Zr2Ti2VN5 (space group R-3m), (0001) plane strained biaxially by -1.6% by DFT-PBEsol -> strain normal to the (0001) plane 1.357 %